First-principles data

1. Hf2Pd3Ag [P4mm], (110) surface, 9.7 Å film: HSE06 hybrid DFT work function Φ 4.20 eV
2. Hf2Co3Ge, (10-10) slab, thickness ≈ 9 Å, indices referred to the ordered cell, Mn substituted for the outermost Co: DFT (PBEsol) work function Φ 4.14 eV